Task: estimate the r2SCAN+rVV10 result for initially bare ZrN(100), after adsorbing 19.1 F per nm² (0.84 nm² cell) (remark: a rebuilt layer, which a real surface needn't reach; from a provisional projection; the slab may be too thin).
Answer: mean F-Zr ICOHP for added F bonded to 2 Zr -3.63 eV and mean ICOBI per F–Zr bond, added F with 2 Zr neighbours 0.40

Task: estimate the r2SCAN+rVV10 result for initially clean m-ZrO₂(001) after O → 2 F exchange at 0.9 O/nm² (rearranged structure) (1.07 nm² slab cell) (remark: a rebuilt layer, which a real surface needn't reach; from a provisional projection).
Answer: mean F-Zr ICOHP for added F bonded to 2 Zr -3.39 eV and mean ICOBI per F–Zr bond, added F with 2 Zr neighbours 0.38